## Ni2B in I4/mcm, tetragonal, biaxially strained by +1% in the (100) plane
DFT-PBE results
remark: doubtful
strain perpendicular to the (100) plane: -0.906 %

## Nb3AsP2 in C2, +0.8% biaxial strain in the (100) plane
DFT (r2SCAN) results
strain perpendicular to the (100) plane: -0.522 %